amorphous multicomponent oxide with In, Ga and Zn cations in a mole ratio of 2:1:1, In atom (bonded to 6 O at 2.09 to 2.27 Å), quenched, defect-free, sample ID 7
functional: r2SCAN with semicore states
remark: such values missed their lab check, which had only other elements; a learned potential made the glass
QCC C_Q for In-115: -122 MHz

glassy Ga2O3, Ga atom (bonded to 4 O; 3.36 Å from the defect) at an O vacancy (charge 0; the missing O was bonded to 3 Ga; nearest metals Ga at 1.6 Å, Ga at 1.6 Å, Ga at 1.9 Å, Ga at 3.4 Å and Ga at 3.5 Å)
functional: DFT-r2SCAN
remark: such values missed their lab check; a learned potential made the glass
C_Q(⁷¹Ga): -8.6 MHz
electric field gradient asymmetry parameter: 0.83

amorphous SiO2 surface bearing 4.1 OH groups per nm², tris(tert-butoxy)(hydroxy)silane adsorbed, supercell area of 1.45 nm²
functional: r2SCAN+rVV10
remark: one patch of a glass that a learned potential made; the slab has a lower form
shortest O–H distance between the molecule and the surface (O in the molecule, H in the surface): 1.61 Å
net Bader charge of the adsorbed molecule: 0.08 e

clean a-Al2O3 surface, tetrakis(ethylmethylamido)hafnium adsorbed, supercell area of 1.11 nm²
functional: transition-state theory on rev-vdW-DF2//r2SCAN+rVV10
remark: this method missed its lab check on desorption; crowded by its periodic images; includes a rearrangement of the surface; one patch of a glass that a learned potential made
molecular desorption activation energy from the local Arrhenius slope at 250 °C: 3.93 eV
log10[k_des,mol (s⁻¹)] at 150 °C: -22.4
log10[k_des,mol (s⁻¹)] at 250 °C: -13.5
log10[k_des,mol (s⁻¹)] at 350 °C: -7.4
log10[k_des,mol (s⁻¹)] at 450 °C: -3.1

amorphous InGaZnO4 of low density (5.24 g/cm³), O atom (bonded to 2 Ga and 1 Zn; 2.99 Å from the defect) at an O vacancy (charge +2; the missing O was bonded to 2 In and 2 Zn; nearest metals In at 2.0 Å, Zn at 2.2 Å, Zn at 2.3 Å, Ga at 3.4 Å and Ga at 3.8 Å)
functional: LAK on r2SCAN geometries
remark: such values missed their lab check; a learned potential made the glass; includes a lasting rearrangement of the glass
electric quadrupole coupling constant C_Q of the O-17 nucleus: 3.79 MHz

amorphous HfO2 with 6.7 OH per nm², reaction [C4H4N]* + Hf(NMe2)4 → NMe2* + [C4H4N]Hf(NMe2)3 (Hf(NMe2)4 = tetrakis(dimethylamido)hafnium) at a full inhibitor layer of pyrrole (bound by pyrrole + OH* → C4H4N* + H2O; 3.3 per nm²), 1.19 nm² cell
functional: ωB97M-V//r2SCAN+rVV10
remark: not checked against measurements; from a constrained structure, not a true saddle; one patch of a glass that a learned potential made; the constraint may raise the top
energy of the transition state with respect to the separated reactants: 0.13 eV
activation energy from the adsorbed state: 1.26 eV

Ru(C2H5)Cl(CO)3* on Al-terminated RuAl(100)
functional: rev-vdW-DF2
remark: some starts fell apart, so it may be short-lived
minimum adsorbate–surface Ru–Al distance: 2.68 Å
minimum adsorbate–surface C–Al distance: 2.15 Å
minimum adsorbate–surface Cl–Al distance: 2.27 Å
longest Ru-C bond length in the adsorbate: 2.21 Å
C–C bond distance in the adsorbate: 1.51 Å
longest C-O bond length in the adsorbate: 1.18 Å

MoO2(CH3)Br adsorbed on Mo(321)
functional: optB88-vdW//rev-vdW-DF2
remark: the same calculation in rev-vdW-DF2 missed its lab check; some starts fell apart, so it may be short-lived
ΔE_form, energy zero set by solid Mo and HBr, CH4, H2O and H2 gases: -4.95 eV